Simulation summary

a-InGaZnO₄ at a low density of 4.75 g/cm³, O atom (bonded to 4 Zn; 2.68 Å from the defect) at an O vacancy (charge 0; the missing O was bonded to 2 In and 1 Zn; nearest metals In at 2.1 Å, In at 2.2 Å, Zn at 2.5 Å, Zn at 2.8 Å and Zn at 3.6 Å) by LAK on r2SCAN geometries (remark: such values missed their lab check; a learned potential made the glass; the sign means little, as η is near 1) → electric quadrupole coupling constant C_Q of the O-17 nucleus 2.20 MHz
amorphous Ga-Zn oxide (Ga:Zn = 5:1), O atom (bonded to 3 Ga; 3.54 Å from the defect) at interstitial H (charge -1; as a hydroxyl; nearest metals Zn at 2.4 Å, Ga at 2.4 Å, Ga at 2.9 Å, Ga at 3.1 Å and Ga at 3.6 Å) by HSE06 on r2SCAN geometries (remark: such values missed their lab check; a learned potential made the glass; metals trap two of the electrons, and in HSE06 such forms are almost never as stable as charge +1; includes a lasting rearrangement of the glass) → electric quadrupole coupling constant C_Q of the O-17 nucleus 6.18 MHz